Simulation summary

* Sr3SnTe4 in Pmm2, +2% [001] uniaxial strain: r2SCAN E_strain 1.922 meV atom⁻¹, uniaxial stress (tension positive) 0.848 GPa
* C14H18Br2At2N2 in P-1, +0.75% uniaxial strain along [100]: PBEsol (remark: doubtful: the cell isn't fully relaxed) volume 13.3 Å^3/atom